We ran HISS on the (001) Ca4FeO5 surface in I4/m, No. 87 (d_slab = 9.4 Å) (remark: doubtful: this k-mesh is coarse for a metal) and found that its electron affinity is 0.85 eV. We ran r2SCAN meta-GGA on the (001) SrPO3F surface in P21/c, No. 14 (d_slab = 10.3 Å) and found that its electron affinity is 1.41 eV. We ran rVV10 on a sheet of LiTlCl4 in C2/m (2 layers) and found that its electron affinity is 6.23 eV. When the (110) SrScAgSSe2 surface in Cmcm, No. 63 (d_slab = 3.8 Å) is calculated with DFT (PBEsol), the electron affinity is 3.82 eV. We ran HSE06 hybrid DFT on the (110) Hg2As3Br surface in C2/c, No. 15 (d_slab = 12.1 Å) and found that its electron affinity is 4.34 eV. We ran HLE17 on the (100) surface of KCO2H in Cmcm (5.8 Å film) and found that its electron affinity is 3.17 eV. When the (11-20) Pb3SnO6 surface in R-3, No. 148 (d_slab = 5.9 Å) is calculated with HSE06 hybrid DFT, the electron affinity is 3.31 eV. When the (010) AgCdAlTe3 surface in Cm, No. 8 (d_slab = 6.6 Å) is calculated with HSE06 hybrid DFT, the electron affinity is 3.87 eV. When the (001) YScN2 surface in I41/amd, No. 141 (d_slab = 9.3 Å) is calculated with rev-vdW-DF2, the electron affinity is 3.34 eV. When the (100) surface of Tl2HgSnTe4 in I-42m (12.6 Å film) is calculated with r2SCAN meta-GGA, the electron affinity is 4.55 eV. When the (010) Y2ScN3 surface in Immm, No. 71 (d_slab = 7.1 Å) is calculated with HISS, the electron affinity is 2.25 eV. When the (11-20) GaAl3N3As surface in P3m1, No. 156 (d_slab = 4.9 Å) is calculated with DFT (PBEsol), the electron affinity is 4.15 eV. When the (11-20) surface of ilmenite-type ZnSiO3 in R-3 (4.8 Å film) is calculated with optB88-vdW, the electron affinity is 4.02 eV. We ran HSE03 on the (001) BaCdO2 surface in Pnma, No. 62 (d_slab = 11.9 Å) and found that its electron affinity is 3.46 eV. When the (11-20) surface of KLuO2 in P63/mmc (8.4 Å film) is calculated with HISS+SOC, the electron affinity is 0.77 eV. When the (110) MgHN surface in Ama2, No. 40 (d_slab = 3.5 Å) is calculated with HISS, the electron affinity is 1.94 eV. We ran r2SCAN meta-GGA on the (001) surface of Tl2ReCl2Br4 in C2/m (11.8 Å film) (remark: not the ground state) and found that its electron affinity is 4.65 eV. When the (010) Zn2SeTe surface in Cm, No. 8 (d_slab = 8.3 Å) is calculated with DFT-LDA, the electron affinity is 3.78 eV. We ran r2SCAN meta-GGA on the (010) K2AuAgO4 surface in Amm2, No. 38 (d_slab = 6.4 Å) and found that its electron affinity is 3.95 eV. When the (11-20) surface of HgZn2S3 in R3m (7.8 Å film) is calculated with DFT-LDA, the electron affinity is 4.55 eV. When the (100) Mg2Cd2HgTe5 surface in Imm2, No. 44 (d_slab = 9.2 Å) is calculated with MS0, the electron affinity is 3.66 eV. When the (100) MgGa2SiN4 surface in I-42m, No. 121 (d_slab = 9.1 Å) is calculated with DFT (PBEsol), the electron affinity is 5.84 eV. When the (010) Mg2GeO4 surface in Pbam, No. 55 (d_slab = 9.0 Å) is calculated with DFT-LDA, the electron affinity is 3.45 eV. When the (11-20) CdZn2Se2Te surface in P3m1, No. 156 (d_slab = 6.3 Å) is calculated with rev-vdW-DF2, the electron affinity is 3.90 eV.